Calculated properties

At the HISS level, intermetallic Sc₃Pd₂In₃(101̄0) surface [P6̄2m] (d_slab = 6.4 Å) shows a calculated energy band gap of 0.00 eV.

At the hybrid DFT (HSE06) level, the (11-20) surface of Ba2Au2SnAs [P-6m2] (4.6 Å film) shows a calculated energy band gap of 0.00 eV.

According to DFT-PBEsol, intermetallic BaScAu(100) surface [P4/nmm] (d_slab = 7.2 Å) has a calculated energy band gap of 0.00 eV.

At the rVV10 level, a sheet of NbSn2PtS8 [P2/m] (2 layers) shows a calculated energy band gap of 0.00 eV.

At the DFT-PBEsol level, vanadium nickel arsenide (VNi₅As) [P4/mmm] shows a calculated energy band gap of 0.00 eV.

According to r2SCAN+rVV10, intermetallic TiCoNiZn(110) surface [F4̄3m] (d_slab = 10.2 Å) has a calculated energy band gap of 0.00 eV.

According to DD-RSH-CAM, MgV₂O₆ (magnesium metavanadate) [C2/m] has a calculated energy band gap of 5.67 eV.

At the hybrid DFT (HSE06) level, Ac2 H4 S2 Sr1(100) surface [I4/mmm] (d_slab = 4.2 Å) shows a calculated energy band gap of 3.11 eV.

At the hybrid DFT (HSE06) level, intermetallic YScInAl(110) surface [F4̄3m] (d_slab = 7.5 Å) shows a calculated energy band gap of 0.00 eV.

At the hybrid DFT (HSE06) level, Ba4 Bi1 O1 P1(100) surface [I4mm] (d_slab = 7.7 Å) shows a calculated energy band gap of 0.00 eV.

At the hybrid DFT (HSE06) level, intermetallic CoAu₂AgIn(112̄0) surface [P3m1] (d_slab = 6.5 Å) shows a calculated energy band gap of 0.00 eV.

At the r2SCAN+SOC level, potassium thallium bromide (KTl₂Br₃) [Immm] shows a calculated energy band gap of 3.01 eV.

According to hybrid DFT (HSE06), the (110) surface of Sr2PdAg [Fm-3m] (10.6 Å film) has a calculated energy band gap of 0.00 eV.

At the r2SCAN+rVV10 level, the (110) surface of LiZrPtGa [F-43m] (6.7 Å film) shows a calculated energy band gap of 0.00 eV.

According to HSE12, a free-standing 2D crystal of H1 S2 Ta1 [R3m] (4-layer) has a calculated energy band gap of 3.12 eV.

At the DFT (LDA) level, the (010) surface of ZnSnO₃ (zinc metastannate) [Pnc2] (d_slab = 15.6 Å) shows a calculated energy band gap of 0.98 eV. When ZnSnO3 (phase not stated) is measured, the band gap is 3.5 eV (1e+20 carriers per cm³).